Computed values

Calculations on the reaction Si2H6(g) + H* → SiH3* + SiH4(g) (exchange with a surface group; the molecule's Si atom gives one of its own H atoms to the leaving group, and takes the surface's) at a surface Si atom on H-covered Si(001)-2×1, strained by +3.0% in its plane (2.51 nm² cell) with ωB97M-V//r²SCAN+rVV10 with a CCSD(T) cluster correction (remark: not checked against measurements) yield a barrier height referenced to the adsorbed state of 1.97 eV, an energy of the transition state above the separated reactants of 1.47 eV, a reverse reaction barrier relative to the adsorbed product state of 2.10 eV and an overall barrier height, largest energy difference between any state and a later, higher one, counting desorption of 1.97 eV.
Calculations on vacant O site in amorphous In–Ga–Zn oxide (In:Ga:Zn = 1:2:1) (171-atom sample no. 8) with DD-PBE0 (remark: a learned potential made the glass; not checked against measurements; corrected for the glass's own relaxation) yield a thermodynamic (+2/0) level measured downwards from the conduction band minimum, with the site optimized separately for each charge state of 0.52 eV.
Calculations on a strontium dopant on a hafnium site in m-HfO2 (net spin 2 μB at charge +2 and 1 μB at charge +1, in a metastable form at charge +2) with DFT-HSE06 (remark: the host also self-traps holes; from an extrapolated curve; such barriers missed their lab check, and real ones can be far lower) yield a ΔEb for hole capture, q = +1 (classical, from potential energy curves along the configuration coordinate) of 0.19 eV and a non-radiative hole-capture barrier by Marcus theory, starting from charge state +1 of 0.21 eV.
Calculations on the gas-phase reaction [MoMe5]2 → 2 MoMe5 with r²SCAN-D4//PBE0-D3(BJ) (remark: not checked against measurements; a ground state's spin is unsure; the dimer is a loose pair) yield a reaction enthalpy for dissociation at 298 K of 10.9 kJ/mol.
With DFT-r2SCAN, we obtain for the Σ5 (210)[001] symmetric tilt grain boundary in fcc Al (pulled along its normal at 0 K with the lateral lattice held, 32-site bicrystal 4.0 Å across at its narrowest with boundaries 15 Å apart, 450 eV cutoff, strain counted from the clean bicrystal's length, tension positive) (remark: not fully relaxed) a normal stress σ at a strain of 18% of 6.5 GPa.
With DFT (LDA), we obtain for HfO2 with the monoclinic P21/c structure, Cd acceptors on 9.38% of the cation sublattice, O-site vacancies (4.69%) providing charge compensation (stress-free, one quasi-random Hf29Cd3O61 cell) (remark: not checked against measurements) a minimum pseudocubic lattice parameter of 5.075 Å, a second-longest pseudocubic lattice parameter of 5.129 Å and a pseudocubic long-axis length of 5.244 Å.
Calculations on interstitial Cd in amorphous SiO2 (Fermi level at mid-gap) with DD-PBE0 on r²SCAN geometries (remark: not checked against measurements; a learned potential made the glass; no lower charge was tried) yield a thermodynamically stable charge state of 0.00 e.
Calculations on an O atom (bonded to 3 Ga; 3.52 Å from the defect) at interstitial H (charge -1; as H on metal; nearest metals Ga at 1.5 Å, Ga at 2.7 Å, Ga at 2.9 Å, Ga at 3.1 Å and Ga at 3.4 Å) in amorphous-phase Ga2O3 with DFT-r2SCAN (remark: not checked against measurements; a learned potential made the glass; usually not the lowest form at this charge; without the cell's charged background, about 0.2 eV higher per unit of positive charge; with the core hole its sign may differ) yield an initial-state O 1s binding energy relative to the average for oxygen in the defect-free film of -0.16 eV and an initial-state contribution to the O 1s binding energy shift, referenced to the same atom with no defect present of -0.03 eV.